| formula | symmetry | system | theory | remark | result |
|---|---|---|---|---|---|
| ordered W0.75Mo0.25C | P63/mmc, #194 | - | DFT (r2SCAN) | - | total magnetic moment per atom 0.00 Bohr magnetons per atom |
| MgHf4Nb6Pb4C8 | P2/m, #10 | - | DFT (r2SCAN) | - | modulus of rigidity (G) 70 GPa; Young's modulus 178 GPa |
| SrAgSF | P4/nmm, #129 | - | DFT (r2SCAN) | - | electronic contribution to the dielectric constant from r2SCAN 4.70 |
| Ba2LuSi2O2S4F3 | P4/mmm, #123 | - | DFT (r2SCAN) | - | cell volume per atom 22.7 Å3/atom |
| HfSiO | P4/nmm, #129 | (101) surface | DFT (r2SCAN) | on (101), N next to Hf, H to Hf and Si | kinetic barrier to dissociation of surface-bound NH3 with the r2SCAN meta-GGA 0.80 eV; transition-state energy ETS for dissociative adsorption of NH3 (r²SCAN) -0.24 eV |
| tin oxide (Sn3O4) | P42/mbc, #135 | - | DFT (r2SCAN) | with spin-orbit coupling | energy relative to competing phases 42 meV/atom |
| HfPd | Cmcm | - | DFT (r2SCAN) | - | total magnetic moment per atom 0.00 Bohr magnetons per atom |
| barium lead titanium oxide (Ba4Pb3TiO12) | R-3c, #167 | - | hybrid DFT (HSE06) | - | cell volume per atom 14.8 Å3/atom |
| vanadium tungsten carbide (VWC2) | P63/mmc, #194 | - | DFT (r2SCAN) | - | modulus of rigidity (G) 213 GPa; Young's modulus 529 GPa |
| Ca20Si8O33(CO3)3 | P1, #1 | - | BEEF-vdW | - | calculated band gap 3.51 eV |
| calcium tin telluride (Ca4Sn3Te7) | R-3m, #166 | - | r2SCAN+rVV10 | - | formation energy per atom -1.20 eV per atom |
| strontium tantalum oxide (Sr3Ta2O8) | C2/c, #15 | - | hybrid DFT (HSE06) | - | calculated minimum direct band gap 5.67 eV; calculated SOC-corrected band gap 5.66 eV; crystallographic density Dx 6.28 g/cm^3; energy relative to competing phases 48 meV/atom |
| CsSbTeSe | R3m, #160 | - | r2SCAN+rVV10 | - | modulus of rigidity (G) 18 GPa; Young's modulus 46 GPa |
| Ba2BiAlSeS4 | Pnma, #62 | - | r2SCAN+rVV10 | - | calculated band gap 2.62 eV |
| magnesium tungsten nitride (MgWN2) | P-6m2, #187 | - | DFT (r2SCAN) | - | cell volume per atom 9.8 Å3/atom |
| CaHf(CN2)3 | R3c, #161 | - | r2SCAN+U ΔSCF, scaled to measurement | - | predicted lowest Ce³⁺ 4f → 5d excitation energy 3.11 eV |
| silver niobium oxide (Ag3NbO4) | P-1, #2 | - | DFT (r2SCAN) | - | formation energy per atom -1.31 eV per atom |
| intermetallic Ti2Fe4BeAl | P4/mmm, #123 | - | DFT (r2SCAN) | - | total magnetic moment per atom 0.72 Bohr magnetons per atom |
| cesium rhodium telluride (CsRh28Te4) | P4/mmm, #123 | - | r2SCAN, for its lowest face | - | E_surf 0.18 J/m^2; electron work function 1.21 eV |
| hafnium tin oxide (Hf3Sn7O20) | P2/m, #10 | - | DFT (r2SCAN) | - | modulus of rigidity (G) 101 GPa; Young's modulus 262 GPa |
| CuNO3 | R-3c, #167 | - | r2SCAN+U+rVV10 | - | formation energy per atom -0.41 eV per atom |
| RuSb32O47 | P1, #1 | - | r2SCANh | - | formation energy per atom -1.32 eV per atom |
| Nb2Cu2GeSi | P4mm | - | DFT (r2SCAN) | - | mean formation energy of a set of vacancies 1.76 eV |
| quaternary Heusler TiFeCoAl | - | - | DFT (r2SCAN) | - | total magnetic moment per atom 0.00 Bohr magnetons per atom |